DFT results

## bare bixbyite In2O3(111), F atom (bonded to 2 In of the surface) of reacted XeF2 (split into FXe (on O) and F (on In)), coverage 0.56 per nm²
PBEsol ΔSCF on r2SCAN+rVV10 geometries results
remark: its lab check passed, but had no case like this; other products may be lower
F 1s binding energy (referenced to the vacuum level of the adsorbate-free surface, calibrated to one measured line): 688.61 eV

## bare wurtzite ZnO(10-10), F atom (bonded to 3 Zn of the surface) of reacted MoF6 (split into F5MoO (with O from the slab, on Zn) and F (on Zn)), coverage 0.75 per nm²
PBEsol ΔSCF on r2SCAN+rVV10 geometries results
remark: its lab check passed, but had no case like this; other products may be lower
F 1s binding energy (referenced to the vacuum level of the adsorbate-free surface, calibrated to one measured line): 690.23 eV

## pristine monoclinic HfO2(001), F atom (bonded to C, and to Hf of the surface; F-C 1.43 Å, F-surface Hf 2.43 Å) of intact adsorbed hexafluorobutadiene, coverage 0.95 per nm²
HSE06 ΔSCF on r2SCAN+rVV10 geometries results
remark: its lab check passed, but had no case like this; the surface is metastable, as it has a lower form; at best metastable, as a reacted form is lower; a bond of the surface opens
F 1s binding energy (referenced to the vacuum level of the adsorbate-free surface, calibrated to one measured line): 692.93 eV

## Ge(100)-(2×1), with one H on each dimer atom, F atom (bonded to Ge of the surface) of reacted NF3 (split into F2N (on Ge) and F (on Ge)), coverage 0.78 per nm²
HSE06 ΔSCF on r2SCAN+rVV10 geometries results
remark: other products may be lower
F 1s binding energy (referenced to the vacuum level of the adsorbate-free surface, calibrated to one measured line): 688.79 eV

## OH-terminated anatase TiO2(001) (4.7 terminal OH nm⁻²), F atom (bonded to Si, and to Ti of the surface; one of 2 alike) of intact adsorbed SiF4, coverage 0.78 per nm²
HSE06 ΔSCF on r2SCAN+rVV10 geometries results
remark: its lab check passed, but had no case like this; the real surface's full reconstruction is left out
F 1s binding energy (referenced to the vacuum level of the adsorbate-free surface, calibrated to one measured line): 691.72 eV

## Si(100)-(2×1):H with H–Si–Si–H dimers, F atom (bonded to Si of the surface) of adsorbed atomic F, coverage 0.85 per nm²
HSE06 ΔSCF on r2SCAN+rVV10 geometries results
remark: its lab check passed, but had no case like this; a bond of the surface opens
F 1s binding energy (referenced to the vacuum level of the adsorbate-free surface, calibrated to one measured line): 690.11 eV